DFT (r2SCAN) gives Li12BiSb3 (lithium bismuth antimonide) (Pm-3m, No. 221) a cell volume per atom of 17.8 Å³ per atom. SevenNet-0 (machine-learned potential) gives IrPS (P213, No. 198) (+2.4% [001] uniaxial strain) a strain energy per atom of 4.065 meV atom⁻¹ and an axial stress under uniaxial loading (tensile positive) of 3.550 GPa.